Calculations on the gas-phase reaction SiI3CH3 → SiI2CH3 + I with a collision-limit estimate on PBE0-D3(BJ) with Lindemann falloff (remark: not checked against measurements) yield a log10 of the upper limit to the rate constant in s⁻¹ at 300 °C in 100 Pa of N2 of -8.7.
With r2SCAN, we obtain for a Ga atom (bonded to 5 O at 1.82 to 2.07 Å) in amorphous InGaZnO_x (In/Ga/Zn molar ratio 2/2/1) (defect-free, quenched sample 7) (remark: such values missed their lab check; a learned potential made the glass) a C_Q (e²qQ/h) of ⁷¹Ga of -16.5 MHz and an electric-field-gradient (EFG) asymmetry η of 0.68.
Calculations on L12 Pt3Ag [Pm-3m] with r2SCAN (remark: not checked against measurements) yield a ρ₀λ product (constant mean free path approximation) of 6.99 ×10⁻¹⁶ Ω m².
With harmonic transition-state theory on RPBE//rev-vdW-DF2, we obtain for the reaction CH3NCCH* → CH3N* + CHC* on Al-terminated RuAl(100) a log10 of the forward rate constant in s⁻¹ at 200 °C of 0.8, a log10 of the forward rate constant in s⁻¹ at 300 °C of 3.0, a log10 of the forward rate constant in s⁻¹ at 400 °C of 4.6 and a base-10 logarithm of the per-site reverse rate constant in s⁻¹ at 300 °C and unit coverages of 7.6.
With DD-r2SCAN, we obtain for an Os substitutional in cubic diamond (carbon) (in its lowest form at each charge) a lowest eigenvalue of the elastic dipole tensor in charge state +1, with the Fermi level at the VBM (positive for lattice expansion) of 38.5 eV, an elastic dipole tensor, middle principal component, q = +1, E_F at VBM, positive if the defect expands the lattice of 38.5 eV and a largest principal value of the elastic dipole tensor in charge state +1 with the Fermi level at the VBM (positive for lattice expansion) of 45.1 eV.
With detailed balance with unit sticking on optB88-vdW//rev-vdW-DF2, we obtain for CH2NH adsorbed on the N termination of epsilon-TaN(10-11) (remark: the same calculation in rev-vdW-DF2 missed its lab check on binding energies) a desorption rate constant at 200 °C, log10(k/s⁻¹) of -16.7, a desorption rate constant at 300 °C, log10(k/s⁻¹) of -10.7 and a desorption rate constant at 400 °C, log10(k/s⁻¹) of -6.5.
Calculations on gaseous WOCl4(OMe2) (name: tetrachloro(dimethyl ether)oxotungsten) with ωB97M-V//ωB97X-D3(BJ) (remark: not checked against measurements) yield a vertical IP of 10.77 eV, a first adiabatic ionization energy of 9.80 eV, a vertical electron affinity of 3.23 eV, an adiabatic electron affinity E_ea of 3.52 eV and an E(neutral) − E(anion) at the anion's equilibrium geometry of 3.74 eV.
Calculations on ethylenediamine-promoted hydrolytic cleavage of the Si–N bond of Si(NH2)3-N(SiH3)2 (a cluster representing silicon nitride) in water (3 further explicit waters, etchant at 1 mol/L, a second alternative to the lowest path found, associative path) with ωB97M-V/C-PCM//B3LYP-D4 (remark: this method missed its lab check; ωB97M-V's Si-N barriers are far below those from measured etch rates) yield a Gibbs free energy of activation ΔG‡ at 25 °C for the greatest climb from the reactants or any previously reached minimum of 98.5 kJ/mol.
With rev-vdW-DF2 on r2SCAN+rVV10 geometries, we obtain for free-standing h-BN monolayer with one hexagonal ring removed and its 6 rim atoms each terminated with one H, plus one Pd adatom (remark: not checked against measurements; leaving the opening costs more) an E_b for penetration through the sheet, from the landing site of 0.02 eV.
Calculations on GaN, layered hexagonal, buckling suppressed by constraint, cation-site dopants Mg (16.7%) and Nb (8.33%) (stress-free, one quasi-random Ga36Mg8Nb4N48 cell) with PBEsol (remark: not checked against measurements) yield an a-axis lattice parameter of 3.388 Å and a c lattice parameter of 4.568 Å.
With ωB97M-V/SMD//B3LYP-D4 with 12 explicit outer waters plus a DLPNO-CCSD(T) correction found without them, we obtain for the acid ionization [Ta(C2O4)(OH)3(H2O)](aq) ⇌ H⁺(aq) + [Ta(C2O4)(OH)4]⁻(aq) (ligand, in any protonation state: oxalate) (remark: the same calculation in ωB97M-V/SMD missed its lab check; the method's mean absolute error on like measurements is 1.9 log units) a pKa (25 °C) of 1.0.
Calculations on a Zn atom (neighbours O at 2.01, 2.04, 2.10 and 2.10 Å; H at 1.84 and 2.00 Å; nearest metal In at 2.97 Å; 1.84 Å from the defect) at an O vacancy holding two H (charge 0; as two H on metals; the missing O was bonded to 2 In, 1 Ga and 1 Zn; nearest metals Zn at 2.0 Å, Ga at 2.4 Å, In at 2.5 Å, In at 2.5 Å and Ga at 3.3 Å) in underdense amorphous InGaZnO4 of density 4.75 g/cm³ with HSE06 on r2SCAN geometries (remark: such values missed their lab check; a learned potential made the glass; the sign means little, as η is near 1) yield a ⁶⁷Zn NQCC (C_Q) of 8.8 MHz and an electric-field-gradient (EFG) asymmetry η of 0.95.
With PBEsol (partly with r2SCAN force constants) + T-matrix and Boltzmann transport, we obtain for B incorporated on the As sublattice in AlAs (aluminium arsenide) (charge -2, no free-carrier scattering, 1e20 defects/cm³) (remark: the same calculation in r2SCAN missed its lab check on dopants that give free carriers; the defect's scattering is probably a little low) a phonon heat conductivity at a temperature of 200 K of 59.1 W/m·K, a phonon heat conductivity at a temperature of 400 K of 31.5 W/m·K and a phonon heat conductivity at a temperature of 600 K of 21.2 W/m·K.
With r2SCAN, we obtain for an In atom (bonded to 6 O; 3.96 Å from the defect) at an O vacancy holding one H (charge -1; as H on metal; the missing O was bonded to 4 In; nearest metals In at 1.9 Å, In at 2.2 Å, In at 2.3 Å, In at 2.7 Å and Zn at 2.9 Å) in amorphous In-Zn-O with In:Zn = 1:2 (remark: such values missed their lab check, which had only other elements; a learned potential made the glass; it may ionize in a larger cell; metals trap two of the electrons, and in HSE06 such forms are almost never as stable as charge +1) a ¹¹⁵In quadrupolar coupling constant C_Q of -140 MHz and an electric-field-gradient (EFG) asymmetry η of 0.49.
Calculations on the band of the C-C stretch of CH3 bonded to C (mixed with the skeletal bend at Ru bonded to C and 9 Ru; one mode per cell) at the reacting site before the step Et* + H* → C2H6 (earlier: C2H6 dissociates at a bond to H) on bare Ru(0001) (1.0 nm² cell) with rev-vdW-DF2 yield an average length of the stretching bonds of 1.540 Å.
With r2SCAN+rVV10, we obtain for one Ru atom on free-standing monolayer h-BN with a 21.8° tilt boundary of pentagons and heptagons, with B-B bonds (at the transition state for passing through) a distortion energy of the sheet of 6.53 eV.
With HSE06, we obtain for Fe incorporated on the Si sublattice in beta-trisilicon tetranitride [P63/m, no. 176] (charge +1, spin 5/2, about Cs symmetry, nucleus: N with 2 Si at 1.70 to 1.72 Å and 1 Fe at 1.84 Å, 1.84 Å from the atom with the most spin, mean of 2 alike) (remark: a state with opposed spins is lower; not HSE06's ground state) an isotropic hyperfine parameter A_iso of ¹⁴N of 2.94 MHz, a nitrogen-14 anisotropic hyperfine parameter (A∥ − a)/2 of 1.18 MHz, a ¹⁴N nuclear quadrupole coupling constant of -1.16 MHz, an EFG asymmetry (V_xx − V_yy)/V_zz of 0.38, a Voronoi spin population of the atom of 0.138 electrons and a s-orbital spin population in the atom's PAW sphere of 0.006 electrons.
Calculations on K4 P3 [Cmcm, no. 63] (r2SCAN structure, axes a < b < c) with r2SCAN (remark: without dispersion, so weakly bound layers or chains may lie too far apart) yield an average Fermi velocity of 2.92 ×10⁵ m/s.
With rev-vdW-DF2, we obtain for the band of the antisymmetric Mo-O stretch of O bonded to Mo (one mode per cell) at the reacting site after the step Si-H* + MoO2Cl2 → Si-MoO2Cl* + HCl on 4H-SiC(0001), with one H on each top Si atom (1.0 nm² cell) (remark: not checked against measurements; the product may have lower forms) an IR intensity per cell with the field normal to the surface of 0.0 km/mol.
Calculations on P/NiSi(010) (Ni–Si-terminated surface) (axes b < a < c, 1.7 P atoms/nm², most stable site) with r2SCAN+rVV10 on rescaled rev-vdW-DF2 geometries (remark: the same calculation in rev-vdW-DF2 missed its lab check on pure metals) yield a phosphorus adsorption energy ΔE_ads referenced to PH3(g) − 3/2 H2(g) (negative values are exothermic) of -1.47 eV.
With ωB97X-D3(BJ), we obtain for the transition state of the gas-phase reaction Hf(CH3)2Cp2 + Si(OH)(OSiH3)3 → Hf(OSi(OSiH3)3)(CH3)2Cp + CpH (singlet path; second reactant: a molecular model of a lone silanol; surface modeled: silica) a Hf-C distance (breaking bond) of 2.63 Å, a Hf-C Mayer bond order (breaking bond) of 0.66, a H-O distance (breaking bond) of 1.24 Å, a H-O Mayer bond order (breaking bond) of 0.33, a length of the forming Hf–O bond of 2.14 Å and a MBO of the forming Hf–O bond of 0.50.
Calculations on gaseous MoCp(NO) (name: (cyclopentadienyl)(nitrosyl)molybdenum) with binary-encounter-Bethe (BEB) theory on Hartree-Fock orbitals with an ωB97M-V threshold (remark: not checked against measurements; its ionization threshold is unsure; Hartree-Fock's electronic state may differ from DFT's; a ground state's spin is unsure; spin-contaminated) yield a ⟨σ_ion v⟩ for Maxwellian electrons at kT_e = 2 eV of 9.6e-16 m³/s, a ⟨σ_ion v⟩ for Maxwellian electrons at kT_e = 3 eV of 5.4e-15 m³/s, a ⟨σ_ion v⟩ for Maxwellian electrons at kT_e = 5 eV of 2.8e-14 m³/s and a ⟨σ_ion v⟩ for Maxwellian electrons at kT_e = 10 eV of 1.3e-13 m³/s.
Calculations on tricarbonyl(trimethylenemethane)ruthenium adsorbed on a full inhibitor layer of 3-hexyne (bound by hexyne + H* → C6H11*; 2.5 per nm²), less one molecule per cell, on amorphous HfO2 with 6.7 OH/nm² (1.19 nm² cell, gas at 10 Pa) with transition-state theory on r2SCAN+rVV10 (remark: not checked against measurements; one patch of a glass that a learned potential made; with estimated vibrations) yield a log10(θ) at adsorption-desorption equilibrium for the intact molecule, 250 °C, reactions ignored of -6.9.
Calculations on the reaction [C2H3O2]* + HfCpCl3 → Cl* + [C2H3O2]Hf(C5H5)Cl2* (HfCpCl3 = trichloro(cyclopentadienyl)hafnium) at a full inhibitor layer of acetic acid (bound by AcOH → C2H3O2* + ½ H2; 7.4 per nm²), less one molecule per cell, on clean W(110) surface (1.48 nm² cell, gas at 10 Pa) with transition-state theory on rev-vdW-DF2//r2SCAN+rVV10 (remark: not checked against measurements; an unconfirmed saddle; with estimated vibrations) yield an Arrhenius activation energy of the reaction from the adsorbed state at 250 °C of 2.46 eV, a log10 k_fwd (k_fwd in s⁻¹, adsorbed reactant) at 250 °C of -11.5 and a log10(forward TOF / s⁻¹) at 250 °C, without the back reaction of -22.9.
Calculations on gaseous HfH2Cl⁻ (singlet, anion of: chlorodihydridohafnium) with ωB97X-D3(BJ) yield a zero-point vibrational energy (ZPVE) of 0.228 eV.
Calculations on Cu at the coherent Σ3 (112)[1-10] twin STGB of Mo (bcc) (substituting for Mo, 8.22 solute atoms per nm²) with r2SCAN + Landauer transport (remark: this method missed its lab check on pure metals' clean boundaries; may not be converged) yield a ΔRA relative to the clean boundary of 0.203 fΩ m², an areal resistance of 0.863 fΩ m², a ⟨R⟩, average electron reflection probability of 50.9 % and a G/A (Landauer) of 0.5893 ×10¹⁵ S/m².
Calculations on filled skutterudite LaFe4P12 (r2SCAN structure) with PBEsol + Boltzmann transport with a constant mean free path (remark: the same calculation in r2SCAN missed its lab check) yield an apparent carrier conc. n_Hall at 295 K (from magnitude of avg. R_H) of 1.10 ×10²² cm⁻³ and a Hall mobility per nm of mean free path at 295 K of 1.56 cm²/Vs.
With r2SCAN, we obtain for an O atom (bonded to 2 In and 2 Zn; 1.69 Å from the defect) at interstitial H (charge -1; as a hydroxyl; nearest metals In at 2.3 Å, Zn at 2.4 Å, In at 2.5 Å, Zn at 2.5 Å and In at 2.7 Å) in amorphous InGaZnO_x (In/Ga/Zn molar ratio 4/1/1) (remark: such values missed their lab check; a learned potential made the glass; it may ionize in a larger cell; metals trap two of the electrons, and in HSE06 such forms are almost never as stable as charge +1) an oxygen-17 quadrupolar coupling C_Q of -2.21 MHz and an electric-field-gradient (EFG) asymmetry η of 0.80.
With rev-vdW-DF2, we obtain for the reaction TaCl5* + H* → TaCl4* + HCl* on Si-terminated TaSi2(10-12) (remark: this method puts whole depositions too far uphill) a ΔE_rxn (species adsorbed separately) of 1.04 eV.
Calculations on Al on Si's site next to S on Si's site in diamond cubic Si [Fd-3m] (charge 0, spin 1/2, about Cs symmetry, nucleus: Si with 4 Si at 2.35 to 2.36 Å, 5.78 Å from the atom with the most spin) with r2SCAN on HSE06 geometries yield a Voronoi spin population of the atom of 0.015 electrons.
Calculations on the gas-phase reaction TaH → Ta + H with PBE0-D3(BJ) (remark: spin-orbit coupling is treated only roughly; a ground state's spin is unsure) yield a Ta-L bond length in the reactant (L = leaving ligand, bound through H) of 1.738 Å, a summed Wiberg-Mayer bond order to the departing ligand of 0.95, a compliance-based force constant of the bond that breaks of 204 N/m, a Bader charge of the leaving ligand in the reactant of -0.45 e and a vertical bond dissociation energy, electronic energy only of 247 kJ/mol.
With rev-vdW-DF2//r2SCAN+rVV10, we obtain for the SiH4 + clean bixbyite Y2O3(111) system (coverage 0.52 per nm², intact) (remark: not checked against measurements) an adsorption energy E_ads (negative = exothermic) of -0.61 eV.